DFT results

At the r2SCAN level, GaCdSbS (space group R3m) shows an e-ph coupling parameter for 0.1 doped holes per atom using the r²SCAN functional of 0.39, an ω$_{log}$ (r2SCAN, 0.1 holes/atom) of 10.8 meV, a r2SCAN superconducting transition temperature from anisotropic theory with 0.1 holes per atom of 0.4 K and a superconducting critical temperature T$_{c}$ at a hole concentration of 0.1 per atom in r2SCAN of 0.4 K. At the r2SCAN level, Li$_{3}$BaP$_{2}$ (lithium barium phosphide) (space group C2/m) shows an e-ph coupling parameter for 0.1 doped holes per atom using the r²SCAN functional of 0.43, an ω$_{log}$ (r2SCAN, 0.1 holes/atom) of 16.2 meV, a r2SCAN superconducting transition temperature from anisotropic theory with 0.1 holes per atom of 1.1 K and a superconducting critical temperature T$_{c}$ at a hole concentration of 0.1 per atom in r2SCAN of 1.0 K. According to r2SCAN, Hg$_{2}$CdTe$_{3}$ (mercury cadmium telluride) (space group Cc) has an e-ph coupling parameter for 0.1 doped holes per atom using the r²SCAN functional of 0.24, an ω$_{log}$ (r2SCAN, 0.1 holes/atom) of 4.9 meV, a r2SCAN superconducting transition temperature from anisotropic theory with 0.1 holes per atom of 0.0 K and a superconducting critical temperature T$_{c}$ at a hole concentration of 0.1 per atom in r2SCAN of 0.0 K. At the r2SCAN level, ZnCu$_{2}$SiTe$_{4}$ (space group Pmn2$_{1}$) shows an e-ph coupling parameter for 0.1 doped holes per atom using the r²SCAN functional of 0.26, an ω$_{log}$ (r2SCAN, 0.1 holes/atom) of 9.3 meV, a r2SCAN superconducting transition temperature from anisotropic theory with 0.1 holes per atom of 0.0 K and a superconducting critical temperature T$_{c}$ at a hole concentration of 0.1 per atom in r2SCAN of 0.0 K. At the r2SCAN level, HgCu$_{2}$GeSe$_{3}$S (space group Cm) shows an e-ph coupling parameter for 0.1 doped holes per atom using the r²SCAN functional of 0.29, an ω$_{log}$ (r2SCAN, 0.1 holes/atom) of 10.7 meV, a r2SCAN superconducting transition temperature from anisotropic theory with 0.1 holes per atom of 0.0 K and a superconducting critical temperature T$_{c}$ at a hole concentration of 0.1 per atom in r2SCAN of 0.0 K. At the r2SCAN level, HgAg$_{2}$GeSe$_{3}$S (space group Cm) shows an e-ph coupling parameter for 0.1 doped holes per atom using the r²SCAN functional of 0.51, an ω$_{log}$ (r2SCAN, 0.1 holes/atom) of 5.6 meV, a r2SCAN superconducting transition temperature from anisotropic theory with 0.1 holes per atom of 0.7 K and a superconducting critical temperature T$_{c}$ at a hole concentration of 0.1 per atom in r2SCAN of 0.7 K. According to r2SCAN, HgCuAgGeTe$_{4}$ (space group I$\bar{4}$) has an e-ph coupling parameter for 0.1 doped holes per atom using the r²SCAN functional of 0.32, an ω$_{log}$ (r2SCAN, 0.1 holes/atom) of 7.0 meV, a r2SCAN superconducting transition temperature from anisotropic theory with 0.1 holes per atom of 0.0 K and a superconducting critical temperature T$_{c}$ at a hole concentration of 0.1 per atom in r2SCAN of 0.0 K. At the r2SCAN level, BeCu$_{2}$SiTe$_{4}$ (space group I$\bar{4}$2m) shows an e-ph coupling parameter for 0.1 doped holes per atom using the r²SCAN functional of 0.24, an ω$_{log}$ (r2SCAN, 0.1 holes/atom) of 11.4 meV, a r2SCAN superconducting transition temperature from anisotropic theory with 0.1 holes per atom of 0.0 K and a superconducting critical temperature T$_{c}$ at a hole concentration of 0.1 per atom in r2SCAN of 0.0 K. At the r2SCAN level, BeCdSn$_{2}$P$_{4}$ (beryllium cadmium tin phosphide) (space group I$\bar{4}$) shows an e-ph coupling parameter for 0.1 doped holes per atom using the r²SCAN functional of 0.39, an ω$_{log}$ (r2SCAN, 0.1 holes/atom) of 17.3 meV, a r2SCAN superconducting transition temperature from anisotropic theory with 0.1 holes per atom of 0.6 K and a superconducting critical temperature T$_{c}$ at a hole concentration of 0.1 per atom in r2SCAN of 0.6 K. According to r2SCAN, PtSi3P2 (space group P1) has an e-ph coupling parameter for 0.1 doped holes per atom using the r²SCAN functional of 0.48, an ω$_{log}$ (r2SCAN, 0.1 holes/atom) of 20.4 meV, a r2SCAN superconducting transition temperature from anisotropic theory with 0.1 holes per atom of 2.1 K and a superconducting critical temperature T$_{c}$ at a hole concentration of 0.1 per atom in r2SCAN of 2.0 K. At the r2SCAN level, Cu2In2TeS3 (space group C2) shows an e-ph coupling parameter for 0.1 doped holes per atom using the r²SCAN functional of 0.22, an ω$_{log}$ (r2SCAN, 0.1 holes/atom) of 12.8 meV, a r2SCAN superconducting transition temperature from anisotropic theory with 0.1 holes per atom of 0.0 K and a superconducting critical temperature T$_{c}$ at a hole concentration of 0.1 per atom in r2SCAN of 0.0 K. At the r2SCAN level, zinc-blende BeSe (space group F$\bar{4}$3m) shows an e-ph coupling parameter for 0.1 doped holes per atom using the r²SCAN functional of 0.50, an ω$_{log}$ (r2SCAN, 0.1 holes/atom) of 27.7 meV, a r2SCAN superconducting transition temperature from anisotropic theory with 0.1 holes per atom of 3.2 K and a superconducting critical temperature T$_{c}$ at a hole concentration of 0.1 per atom in r2SCAN of 3.2 K. According to r2SCAN, Sc$_{2}$GeTe$_{4}$ (space group C2/m) has an e-ph coupling parameter for 0.1 doped holes per atom using the r²SCAN functional of 0.53, an ω$_{log}$ (r2SCAN, 0.1 holes/atom) of 8.5 meV, a r2SCAN superconducting transition temperature from anisotropic theory with 0.1 holes per atom of 1.4 K and a superconducting critical temperature T$_{c}$ at a hole concentration of 0.1 per atom in r2SCAN of 1.3 K. At the r2SCAN level, ordered Ga$_{0.875}$Al$_{0.125}$Sb (space group F$\bar{4}$3m) shows an e-ph coupling parameter for 0.1 doped holes per atom using the r²SCAN functional of 0.31, an ω$_{log}$ (r2SCAN, 0.1 holes/atom) of 13.2 meV, a r2SCAN superconducting transition temperature from anisotropic theory with 0.1 holes per atom of 0.0 K and a superconducting critical temperature T$_{c}$ at a hole concentration of 0.1 per atom in r2SCAN of 0.0 K. According to r2SCAN, Cd$_{3}$Te$_{2}$S (space group P3m1) has an e-ph coupling parameter for 0.1 doped holes per atom using the r²SCAN functional of 0.34, an ω$_{log}$ (r2SCAN, 0.1 holes/atom) of 5.1 meV, a r2SCAN superconducting transition temperature from anisotropic theory with 0.1 holes per atom of 0.0 K and a superconducting critical temperature T$_{c}$ at a hole concentration of 0.1 per atom in r2SCAN of 0.0 K. According to r2SCAN, ordered Mg$_{0.2}$Cd$_{0.8}$S (space group I$\bar{4}$) has an e-ph coupling parameter for 0.1 doped holes per atom using the r²SCAN functional of 0.23, an ω$_{log}$ (r2SCAN, 0.1 holes/atom) of 9.0 meV, a r2SCAN superconducting transition temperature from anisotropic theory with 0.1 holes per atom of 0.0 K and a superconducting critical temperature T$_{c}$ at a hole concentration of 0.1 per atom in r2SCAN of 0.0 K. At the r2SCAN level, pyrite-type CdS$_{2}$ shows an e-ph coupling parameter for 0.1 doped holes per atom using the r²SCAN functional of 0.30, an ω$_{log}$ (r2SCAN, 0.1 holes/atom) of 20.5 meV, a r2SCAN superconducting transition temperature from anisotropic theory with 0.1 holes per atom of 0.1 K and a superconducting critical temperature T$_{c}$ at a hole concentration of 0.1 per atom in r2SCAN of 0.0 K. At the r2SCAN level, CdHgSeS (space group R3m) shows an e-ph coupling parameter for 0.1 doped holes per atom using the r²SCAN functional of 0.25, an ω$_{log}$ (r2SCAN, 0.1 holes/atom) of 5.3 meV, a r2SCAN superconducting transition temperature from anisotropic theory with 0.1 holes per atom of 0.0 K and a superconducting critical temperature T$_{c}$ at a hole concentration of 0.1 per atom in r2SCAN of 0.0 K. At the r2SCAN level, HfTl$_{2}$SeS$_{2}$ (space group P2$_{1}$/m) shows an e-ph coupling parameter for 0.1 doped holes per atom using the r²SCAN functional of 0.74, an ω$_{log}$ (r2SCAN, 0.1 holes/atom) of 4.1 meV, a r2SCAN superconducting transition temperature from anisotropic theory with 0.1 holes per atom of 1.7 K and a superconducting critical temperature T$_{c}$ at a hole concentration of 0.1 per atom in r2SCAN of 1.6 K. At the r2SCAN level, MgHg$_{2}$CdSe$_{4}$ (magnesium mercury cadmium selenide) (space group I$\bar{4}$2m) shows an e-ph coupling parameter for 0.1 doped holes per atom using the r²SCAN functional of 0.30, an ω$_{log}$ (r2SCAN, 0.1 holes/atom) of 5.6 meV, a r2SCAN superconducting transition temperature from anisotropic theory with 0.1 holes per atom of 0.0 K and a superconducting critical temperature T$_{c}$ at a hole concentration of 0.1 per atom in r2SCAN of 0.0 K. At the r2SCAN level, CdZnSn2Sb4 (space group I-4) shows an e-ph coupling parameter for 0.1 doped holes per atom using the r²SCAN functional of 0.33, an ω$_{log}$ (r2SCAN, 0.1 holes/atom) of 8.4 meV, a r2SCAN superconducting transition temperature from anisotropic theory with 0.1 holes per atom of 0.0 K and a superconducting critical temperature T$_{c}$ at a hole concentration of 0.1 per atom in r2SCAN of 0.0 K. According to r2SCAN, Al$_{2}$CuAsSe$_{2}$ (space group I$\bar{4}$m2) has an e-ph coupling parameter for 0.1 doped holes per atom using the r²SCAN functional of 0.23, an ω$_{log}$ (r2SCAN, 0.1 holes/atom) of 13.3 meV, a r2SCAN superconducting transition temperature from anisotropic theory with 0.1 holes per atom of 0.0 K and a superconducting critical temperature T$_{c}$ at a hole concentration of 0.1 per atom in r2SCAN of 0.0 K. At the r2SCAN level, stannite-type HgCu$_{2}$GeTe$_{4}$ shows an e-ph coupling parameter for 0.1 doped holes per atom using the r²SCAN functional of 0.25, an ω$_{log}$ (r2SCAN, 0.1 holes/atom) of 8.4 meV, a r2SCAN superconducting transition temperature from anisotropic theory with 0.1 holes per atom of 0.0 K and a superconducting critical temperature T$_{c}$ at a hole concentration of 0.1 per atom in r2SCAN of 0.0 K.